Calculated properties

Within HSE06, NaICl2 [C2/c] (under biaxial strain of +2% in the (001) plane, other dimensions fixed) is found to have a ⟨dNN⟩ of 2.621 Å, a smallest first-neighbour distance of sodium of 2.787 Å and a largest Na–ligand distance in the first coordination shell of 3.087 Å. CaIn4Zn2 [I4/mmm] was studied in HSE06, where its mean atomic volume equals 23.9 Å^3/atom. Within PBEsol, Zn5SeTe4 [I-4] (remark: doubtful) is found to have a relative permittivity εr (electronic contribution, averaged over directions) of 8.814, an average κL at room temperature of 11.71 W/(m·K), an in-plane (⊥ c) lattice thermal conductivity at room temperature of 11.57 W/(m·K), a lattice thermal conductivity in the c direction at room temperature of 12.01 W/(m·K), an orientation-averaged phonon thermal conductivity at room temperature for isotopically pure material of 12.01 W/(m·K) and a mean long-wavelength refractive index of 2.969. Pb4CdSTe4 [R-3m] (-1.6% biaxial strain in the (0001) plane) was studied in PBEsol, where its calculated bandgap energy equals 0.22 eV. Within M06-SX, RbZnSb [P6_3/mmc] is found to have a calculated bandgap energy of 1.08 eV. Within HSE06, Sc2SiTe [R-3m] (+1% biaxial strain in the (10-10) plane) is found to have a calculated bandgap energy of 0.00 eV. Within PBEsol, Al2BPAs2 [P3m1] (at 6 GPa) is found to have a mean atomic volume of 17.9 Å^3/atom. Within HSE12+SOC, NbVN [P4/nmm] is found to have a calculated bandgap energy of 0.00 eV. MoAu3 [R-3m] (constrained to the MoPd3 lattice) was studied in HSE06, where its density of states N(E) averaged over approximately EF ± 0.2 eV equals 0.483 states/eV per atom and its mean Fermi speed equals 6.904 10⁵ m/s. Within PBEsol, Sc2O2Se [P-3m1] is found to have a ΔEf of -3.02 eV atom⁻¹. Within PET-OMAD-S (machine-learned potential), LaAlSeS [Pm] is found to have a frequency of the lowest Γ-point optical mode (negative values denote imaginary frequencies) of 97.53 cm-1. Within r²SCAN, Sc3LiIn3Si2 [P-62m] (on the lattice of Sc3CuIn3Si2) is found to have a ⟨dNN⟩ of 2.758 Å and an avg. NN distance at the Li site (9 neighbors) of 2.756 Å. Ag2Pd2SnSb [P4mm] was studied in MACE-MPA-0 (machine-learned potential), where its C11 equals 92.54 GPa, its C12 equals 92.80 GPa, its C13 equals 67.68 GPa, its C33 equals 87.73 GPa and its C44 equals 13.88 GPa. Mg2HfO4 [Fd-3m] (external pressure of 4 GPa) was studied in DD-PBE0, where its calculated bandgap energy equals 7.24 eV. MgY3C [Pm-3m] was studied in PBEsol, where its isotropic Poisson ratio (VRH) equals 0.286, its longitudinal acoustic velocity (polycrystalline average) equals 5.228 km/s, its transverse wave speed cT in a polycrystalline solid equals 2.860 km/s and its Debye temperature ΘD from the average sound velocity equals 329.3 K. LiCaRuGa3 [R3m] (+1.5% biaxial strain in the (0001) plane) was studied in r²SCAN, where its frequency of the lowest Γ-point optical mode (negative values denote imaginary frequencies) equals 113.1 cm-1. Within r²SCAN, Ga3Te2 [C2/m] is found to have a calculated bandgap energy of 0.00 eV. Within r2SCAN+rVV10, L12 Ni3Ge (under uniaxial strain of +0.8% in the [111] direction) is found to have a density of states N(E) averaged over approximately EF ± 0.2 eV of 0.579 states/eV per atom, a mean Fermi speed of 1.524 10⁵ m/s, a strain energy Es of 0.676 meV per atom and a uniaxial tensile stress (negative in compression) of 2.471 GPa. AgCuZnSiSe4 [I-4] was studied in PET-OMat-S (machine-learned potential) (remark: without LO-TO splitting), where its ω_max(Γ) equals 367 cm-1. Within TM, NiCu [R-3m] is found to have a mean atomic volume of 10.8 Å^3/atom. Cs2AgRhF6 [Fm-3m] (constrained to the Cs2KRhF6 lattice) was studied in PBE0, where its calculated bandgap energy equals 4.24 eV. Within r²SCAN, SnGeSi [P-3m1] ((0001)-plane biaxial strain: +1.5%) is found to have a cell parameter a of 4.223 Å, a unit-cell parameter c of 10.19 Å, a ρ_calc of 4.630 g/cm³, a ⟨dNN⟩ of 2.473 Å, a smallest first-neighbour distance of silicon of 2.402 Å and a largest Si–ligand distance in the first coordination shell of 2.529 Å. Within HSE06, Zr6CN5 [R32] is found to have a density of states N(E) averaged over approximately EF ± 0.4 eV of 0.464 states/eV per atom. Within HSE06, YScAg4 [C2/m] is found to have a mean atomic volume of 20.2 Å^3/atom. Within LAK, TiRh4 [I4/mmm] is found to have a ΔEf of -0.30 eV atom⁻¹. Within TM, AgInSn [Pmc2_1] (remark: doubtful: it includes the strain energy of another functional's geometry) is found to have a ΔEf of -0.02 eV atom⁻¹. Within PBEsol, Zr2Pd4ZnAl [P-3m1] (remark: without LO-TO splitting) is found to have an ω_max(Γ) of 320 cm-1. AlVO4 [F-43m] (+2% biaxial strain in the (001) plane, other dimensions held) was studied in BLYP+U, where its strain energy Es equals 10.13 meV per atom and its mean in-plane stress σ∥ (positive = tensile) equals 3.593 GPa. Within SevenNet-0 (machine-learned potential), FeSi-type RuSi [P213] (+0.75% biaxial strain in the (001) plane) is found to have a strain energy Es of 0.691 meV per atom and a mean in-plane stress σ∥ (positive = tensile) of 1.134 GPa. Within mBJ, Be2Zn2STe3 [Pmm2] is found to have a direction-averaged hole mass mh (harmonic mean) of 0.397 m_0. InAlGa2P4 [Amm2] was studied in PBEsol, where its frequency of the lowest Γ-point optical mode (negative values denote imaginary frequencies) equals 60.87 cm-1. Within PBEsol, Sn3GeTe4 [R3m] is found to have a ρ_calc of 6.455 g/cm³, a ⟨dNN⟩ of 2.961 Å, a cell parameter a of 8.778 Å, a unit-cell parameter c of 10.86 Å, a mean bond length at the Ge site for 6-fold coordination of 3.123 Å and a mean bond length at the Sn site for 6-fold coordination of 3.117 Å.